First-principles data

transition-state theory on r²SCAN-D4//ωB97M-V run on the gas-phase reaction Se(OiPr)2 + NH3 → Se(NH2)(OiPr) + iPrOH (remark: not checked against measurements; the barrier from the reactants' complex may be much higher) finished: log10 of the effective first-order rate constant in s⁻¹ for 100 Pa of coreactant at 200 °C = -11.1, log10 of the effective first-order rate constant in s⁻¹ for 100 Pa of coreactant at 300 °C = -8.8, log10 of the effective first-order rate constant in s⁻¹ for 100 Pa of coreactant at 400 °C = -7.1
DFT (PBEsol) run on HfO2 in the antipolar Pbca structure with a cation-site Ce doping level of 9.38%, stress-free, one quasi-random Hf29Ce3O64 cell (remark: not checked against measurements) finished: E − E_Pca2_1 = -10.4 meV per formula unit
RPBE run on aluminum adatom on gold (111) (remark: the same calculation in r2SCAN+rVV10 missed its lab check on metal adatoms) finished: adatom binding energy relative to the free atom (negative = bound) = -2.884 eV
DFT (PBEsol) run on antifluorite Rh2P finished: lattice parameter along the a axis = 5.4836 angstrom [experiment: a = 5.516 Å]
B3LYP-D4/C-PCM run on first transition state in the aqueous cleavage of the Si-N bond of Si(NH2)3-N(SiH3)2 (a cluster model of silicon nitride) by HF with HCl, 3 further explicit waters, etchant at 1 mol/L, its parts already together, associative path; at this point: Si-O forms finished: Si–N distance to the leaving group = 1.695 angstrom, modulus of the imaginary frequency ω_i = 47 cm-1, silicon–oxygen separation along the forming bond = 2.668 angstrom, ∠(incoming group···central atom–leaving group) = 85 °
DFT (r2SCAN) run on a-InGaZnO (In:Ga:Zn = 2:1:2), Zn atom (bonded to 4 O; 2.46 Å from the defect) at interstitial H (charge +1; as a hydroxyl; nearest metals Zn at 2.5 Å, Zn at 2.5 Å, Zn at 2.5 Å, In at 2.6 Å and In at 2.7 Å) (remark: such values missed their lab check; a learned potential made the glass; the structure isn't a minimum in HSE06; the sign means little, as η is near 1) finished: C_Q (e²qQ/h) of ⁶⁷Zn = 17.2 MHz, EFG asymmetry parameter η = 0.99
DLPNO-CCSD(T)/CBS//B3LYP-D4 plus ωB97M-V/SMD solvation with no outer waters run on formation of [In(C6H5O)(H2O)5]²⁺ from [In(H2O)6]³⁺ and C6H5O⁻ in aqueous solution with release of H2O, ligand, in any protonation state: phenolate (remark: the same calculation in ωB97M-V/SMD missed its lab check; the method's mean absolute error on like measurements is 9.5 log units) finished: log K for binding at 25 °C = 16.1
PBEsol ΔSCF on r²SCAN+rVV10 geometries run on clean (110)-oriented RuAl surface, C atom (in C8H12Pt; bonded to H and 2 C, and to Ru of the surface; C-C 1.46 to 1.47 Å, C-surface Ru 2.33 Å) of reacted Pt(MeCp)Me3 (split into C8H12Pt (on Al and Ru), CH3 (on Al and Ru) and H (on Ru)), coverage 1.00 per nm² (remark: its lab check passed, but had no case like this; other products may be lower) finished: C 1s binding energy (referenced to the Fermi level, calibrated to one measured line) = 283.84 eV
RPBE run on pseudomorphic Fe film on V(110) (remark: the same calculation in r2SCAN+rVV10 missed its lab check on wetting) finished: differential formation energy per atom of monolayer 1, unstrained bulk metal reference (wetting if negative) = -0.16 eV, energy per atom to add ML 2, referenced to strain-free bulk metal = 0.01 eV, energy per atom to add ML 3, referenced to strain-free bulk metal = 0.06 eV, change in surface energy on adding the first monolayer, relative to the bulk metal = -0.39 J m⁻², monolayer binding energy per adatom, relative to atoms in vacuum, for the first ML (> 0 if bound) = 4.43 eV, energy per film atom to move the first monolayer from on top of the substrate to just below its top layer = 0.12 eV
ωB97X-D3(BJ) run on the reactant complex of the gas-phase reaction Ru(C2H5)Cp(CO) + cyclo[NHSiH2NHSiH2] → RuH(cyclo[NSiH2NHSiH2])(C2H5)Cp(CO), singlet; second reactant: a molecular model of a silazane ring of two Si; surface modeled: silicon nitride finished: r_Ru–Si (extra reactant–reactant bond) = 2.36 angstrom, Mayer bond order for the additional inter-reactant Ru-Si bond = 0.72, r_Ru–H (extra reactant–reactant bond) = 1.60 angstrom, Mayer bond order for the additional inter-reactant Ru-H bond = 0.62, net charge of the first reactant fragment from Hirshfeld population analysis = 0.17 e
r²SCAN with HSE06 band edges run on tetragonal PbTiO3 (P4mm), Ni on Pb's site, in the growth that favours it most, with chemical potentials relative to the elements of 0 eV for Ni and -0.26 eV for Pb (remark: not checked against measurements) finished: formation energy in the 0 charge state with the Fermi level at the valence band maximum = 0.92 eV, formation energy in the -1 charge state with the Fermi level at the valence band maximum = 3.09 eV, defect formation enthalpy with the Fermi energy at midgap = 0.92 eV
hybrid DFT (HSE06) run on V_O near the a-Al2O3/a-InGaZn4O7 interface, 5.0 Å into the amorphous InGaZn4O7 from interface 1, at a site bonded to 1 Ga + 3 Zn (remark: one site in one model; shallow levels aren't counted; includes a wider rearrangement of the stack; a lower structure may be missing) finished: q(E_F = E_VBM), a-InGaZn4O7 = 2 e, most stable charge state when E_F lies at the CBM of a-InGaZn4O7 = 0.00 e
rev-vdW-DF2 run on Si(001)(2×1)-Cl, band of the Ge-Cl stretch of Cl bonded to Ge (one mode per cell) at the reacting site before the step GeH4(g) + Cl* → GeH3* + HCl(g) (at a surface Ge atom next to Si), 2.4 nm² cell (remark: not checked against measurements) finished: infrared band strength per cell for out-of-plane polarisation = 7.6 km/mol
r²SCAN + Boltzmann transport run on bcc Mo(211) under a thin melt-quenched SiC layer, layer of 44 atoms per nm², mean of 2 samples, 146 Å² surface cell (remark: this method missed its lab check; a learned potential made the layer) finished: non-specularity 1 − p of electron scattering (0 if specular) = 0.729, one surface's contribution to (ρ − ρ_0)d in a thick film, averaged over all current directions = 8.36 μΩ cm nm, thickness-normalized surface resistivity contribution, Δρ·t per surface, thick film, [1-1-1] current direction = 7.18 μΩ cm nm, thickness-normalized surface resistivity contribution, Δρ·t per surface, thick film, [01-1] current direction = 9.54 μΩ cm nm
DFT (LDA) run on 5-layer stack of WS2 in AbA BcB CbC BcB AbA stacking, sites lettered from the bottom, anions in capitals (remark: not checked against measurements; the LDA lacks long-range dispersion) finished: interlayer E_bind (per interface) = 12.39 meV/Å²
HSE06 ΔSCF on r²SCAN+rVV10 geometries run on amorphous SiO2 with 4.1 F per nm², C atom (in C4H12HfO4; bonded to 3 H and O; C-O 1.45 Å) of reacted Hf(OMe)4 (split into C3H9HfO3 (on O) and CH3O (on Si)), coverage 0.69 per nm² (remark: not checked against measurements; one small patch, and a learned potential made the glass; the surface is metastable, as it has a lower form; other products may be lower) finished: binding-energy shift of the C 1s photoemission line relative to C attached to 3 H and one O in gaseous tetramethoxyhafnium = 0.27 eV
PW6B95-D3(BJ)//ωB97X-D3(BJ) run on gas-phase reaction of Co(CO)2(NO) with CH3CH2I giving the oxidative-addition product Co(C2H5)I(CO)2(NO) (remark: the same calculation in ωB97M-V missed its lab check on activation energies; spin-contaminated; backside and radical paths weren't searched) finished: enthalpy of the singlet transition state relative to the separated reactants at 298 K = 56.4 kJ/mol
DFT (PBEsol) run on pseudomorphic Nb on Ru(0001) (remark: the same calculation in r2SCAN+rVV10 missed its lab check on wetting) finished: differential formation energy per atom of monolayer 1, unstrained bulk metal reference (wetting if negative) = 0.10 eV, energy per atom to add ML 2, referenced to strain-free bulk metal = 0.29 eV, energy per atom to add ML 3, referenced to strain-free bulk metal = 0.40 eV, change in surface energy on adding the first monolayer, relative to the bulk metal = 0.25 J m⁻², energy per film atom to move the first monolayer from on top of the substrate to just below its top layer = 0.04 eV
transition-state theory on rev-vdW-DF2//r²SCAN+rVV10 run on amorphous HfO2 film surface with an areal OH density of 6.7/nm², benzenethiol adsorbed, 1.19 nm² cell, gas at 10 Pa (remark: not checked against measurements; one patch of a glass that a learned potential made) finished: log₁₀ of the equilibrium fractional surface coverage of the undissociated molecule at 250 °C, reactions excluded = -5.7
HSE06 ΔSCF on r²SCAN+rVV10 geometries run on hydroxylated α-Al2O3(0001) termination with 15.3 μ-OH/nm², Si atom (in SiH3; bonded to 3 H, and to O of the surface) of the adsorbed product of the step O-H* + Si2H6 → O-SiH3* + SiH4, coverage 0.73 per nm² (remark: its lab check passed, but had no case like this; the product may have lower forms) finished: Si 2p3/2 core ionization energy (relative to the vacuum level of the surface with no adsorbate, calibrated using one experimental peak) = 105.60 eV
r²SCAN+rVV10 run on a free-standing (112) film of 6 cation layers cut from anatase (I41/amd) TiO2, with 1 H2O taken up on each face per 29 Å² cell (remark: not checked against measurements; sensitive to the arrangement of H; the k-mesh can miss a band edge) finished: E_ea relative to the bulk conduction-band edge (mean of both sides) = 4.80 eV
LC-ωPBE-D3(BJ)/SMD//B3LYP-D4 with no outer waters run on complexation equilibrium [Cd(H2O)7]²⁺ + C3H2O4²⁻ ⇌ [Cd(C3H2O4)(H2O)6] + H2O in water, ligand, in any protonation state: malonate (remark: the same calculation in ωB97M-V/SMD missed its lab check; the method's mean absolute error on like measurements is 8.8 log units) finished: log K for binding at 25 °C = 8.1
ωB97X-D3(BJ) run on TS for gas-phase activation of HCl by Ir(CH2CHCH2)(CO)3 via oxidative addition to form IrH(CH2CHCH2)Cl(CO)3, singlet path finished: r(Cl–H) for the bond being broken = 1.53 angstrom, Mayer bond order of the breaking Cl–H bond = 0.54, interatomic distance R(Ir-Cl) of the incipient bond = 2.56 angstrom, Ir–Cl Mayer bond order (forming bond) = 0.39, interatomic distance R(Ir-H) of the incipient bond = 1.75 angstrom, Ir–H Mayer bond order (forming bond) = 0.37
LAK on r²SCAN geometries run on a-In-Zn-O (cation ratio In:Zn = 1:1), In atom (with a share of the trapped electrons; neighbours O at 2.21, 2.22, 2.24, 2.40 and 2.46 Å; nearest metal Zn at 3.02 Å; 2.93 Å from the defect) at interstitial H (charge -1; as a hydroxyl; nearest metals In at 2.6 Å, Zn at 2.6 Å, In at 2.6 Å, Zn at 2.7 Å and In at 2.9 Å) (remark: such values missed their lab check, which had only other elements; a learned potential made the glass; it may ionize in a larger cell; metals trap two of the electrons, and in HSE06 such forms are almost never as stable as charge +1) finished: ¹¹⁵In quadrupolar coupling constant C_Q = 194 MHz, EFG asymmetry parameter η = 0.34